Calculated properties

According to DFT (r2SCAN), an ordered alloy formed by replacing 1 out of every 16 Cu atoms with Zn in copper (Cu) (space group Fm-3m) (neutral Cu15Zn cell of space group Im-3m, uniaxial tension along [110], other stress components relaxed) has a tensile stress (true) at 1% extension of 1.41 GPa, a tensile stress (true) at 2.5% extension of 3.07 GPa, a tensile stress (true) at 5% extension of 4.75 GPa, a tensile stress (true) at 6.2% extension of 5.11 GPa, a tensile stress (true) at 7.5% extension of 5.16 GPa and a tensile stress (true) at 8.1% extension of 5.10 GPa.

According to DFT (r2SCAN), AlN (space group F-43m) (in tension along [100], other stresses relaxed) has a tensile stress (true) at 1% extension of 2.04 GPa, a tensile stress (true) at 2.5% extension of 5.38 GPa, a tensile stress (true) at 5% extension of 11.6 GPa, a tensile stress (true) at 7.5% extension of 18.4 GPa, a tensile stress (true) at 10% extension of 25.8 GPa and a tensile stress (true) at 12.5% extension of 33.5 GPa.